Computed values

When AlB4N3As2 (space group Cm) (under 2 GPa pressure) is calculated with r2SCAN+D3(BJ), the calculated smallest direct gap is 1.450 eV.
We ran PBE on InAl2As3 (space group P3m1) and found that its calculated smallest direct gap is 0.859 eV.
When CaMg2Bi2 (space group P-3m1) (-1.5% uniaxial strain along [11-20]) is calculated with GLLB-SC, the calculated smallest direct gap is 1.523 eV.
We ran HSE06@PBE on HgInGaTe4 (space group I-4) (under biaxial strain of +2.25% in the (001) plane) and found that its calculated smallest direct gap is 1.142 eV.
When In2GaAlN4 (space group Cm) is calculated with GLLB-SC, the calculated smallest direct gap is 1.442 eV.
When Mo2SSe3 (space group P-3m1) (under biaxial strain of -0.8% in the (0001) plane) is calculated with HSE06@PBE, the calculated smallest direct gap is 2.017 eV.
We ran HSE06@PBE on LiAgTaNbO6 (space group R3) and found that its calculated smallest direct gap is 4.093 eV.
We ran HSEsol on ScAlO3 (space group R3c) (under biaxial strain of -1.5% in the (0001) plane) and found that its calculated smallest direct gap is 6.873 eV.